Simulation summary

At the optB88-vdW level, W6PtAg (space group Pm-3) shows a density of states within about 0.2 eV of the Fermi energy of 0.919 states/eV per atom.
According to SCAN, CaLa2Ga intermetallic (space group P4mm, No. 99) has a density of states within about 0.2 eV of the Fermi energy of 0.922 states/eV per atom and a ⟨vF⟩ of 2.566 10⁵ m/s.